Computed values

When hexagonal MoTh3Ba3Sb2 in P-62m is calculated with DFT (PBEsol), the bulk modulus is 43 GPa. We ran DFT (r2SCAN) on triclinic CuY3O6 in P-1 and found that its density is 5.50 g/cm³, its energy above competing phases is 20 meV/atom and its cohesive energy is 6.40 eV/atom. We ran DFT (r2SCAN) on rhombohedral PtPdRu8 in R3m and found that its shear modulus is 156 GPa and its Young's modulus is 401 GPa. We ran r2SCAN+rVV10 on the (001) surface of Sr5As2Te2 in Cmcm and found that its surface energy is 0.58 J/m². We ran DFT (r2SCAN) on the (0001) facet of hexagonal LiBC in P6_3/mmc and found that its work function is 1.52 eV. We ran r2SCAN+rVV10 on monoclinic MoSn5AlCd5Ag12Te12Se12 in C2 (remark: the magnetic order is undecided) and found that its magnetic moment is 0.02 μB per atom. When Ti8Pt8Si7Sb in F-43m is calculated with DFT (PBEsol), the shear modulus is 70 GPa and the Young's modulus is 185 GPa. When tetragonal Mo14KSb4 in P4/mmm is calculated with DFT (r2SCAN), the shear modulus is 42 GPa and the Young's modulus is 107 GPa.